Simulation summary

| formula | symmetry | system | functional | remark | result | experimental value |
|---|---|---|---|---|---|---|
| 2H-AgFeO2 | P63/mmc, No. 194 | temperature: 300, mass of: Ag, mass: 300.0 | Boltzmann equation in r2SCAN+U, with Ag's mass set to 300 | without scattering by spins | lattice thermal conductivity along b at 300 K by the Boltzmann equation in r2SCAN+U, with one element's mass changed 17.83 W/(m K); lattice thermal conductivity along c at 300 K by the Boltzmann equation in r2SCAN+U, with one element's mass changed 21.75 W/(m K) | - |
| Ca4BiI5 | C2/m, No. 12 | - | r2SCAN meta-GGA | - | lattice thermal conductivity along a at 300 K by the Boltzmann equation in r2SCAN 0.84 W/(m K); lattice thermal conductivity along b at 300 K by the Boltzmann equation in r2SCAN 1.59 W/(m K); lattice thermal conductivity along c at 300 K by the Boltzmann equation in r2SCAN 0.58 W/(m K); free path beyond which half of the heat is carried at 300 K by the Boltzmann equation in r2SCAN 14.2 nm; mean lattice thermal conductivity with one isotope of each element at 300 K by the Boltzmann equation in r2SCAN 0.99 W/(m K); share of the heat-carrying phonons' scattering that is by four-phonon collisions at 300 K by the Boltzmann equation in r2SCAN 15.1 % | - |
| ordered In0.25Al0.75N | Cm, No. 8 | - | r2SCAN meta-GGA | - | volume 12 Å³ per atom | - |
| BiMnGaO5 | Pbam, No. 55 | (201) slab | r2SCAN+U | - | surface energy 0.9 J/m² | - |
| KYO2 | R-3m | - | r2SCAN meta-GGA | - | bulk modulus 89 GPa | - |
| spinel CoFe2O4 | Fd-3m, No. 227 | - | r2SCAN meta-GGA | - | density 5.29 g/cm³; energy above competing phases 47 meV/atom; cohesive energy 5.15 eV/atom; states at Fermi level 0.27 per eV per atom | density 5.3 g/cm³ (spinel) |
| As2Te3 | Pnma | - | HSE06+D3 | - | magnetic moment 0.0 μB per atom | - |
| YZrN2 | R-3m, No. 166 | - | phonons alone in r2SCAN, at 300 K | - | mean free path of electrons at 300 K in r2SCAN, with any correction for spin-orbit coupling 9.0 nm; phonon-limited resistivity at 300 K in r2SCAN, with any correction for spin-orbit coupling 13.77 μΩ cm | - |